First-principles data

Within SevenNet-0 (machine-learned potential), TiPdGe (P-62m) (-0.5% biaxial strain in the (0001) plane) is found to have an elastic strain energy of 0.249 meV/atom and an average of the two in-plane principal stresses (tension taken as positive) of -0.503 GPa.